Compound	Symmetry	Method	Remark	Mixing energy relative to HgTe and ZnTe in the F-43m structure [meV atom⁻¹]
HgZnTe2	P-4m2	HSE	doubtful: it includes the strain energy of another functional's geometry	12.05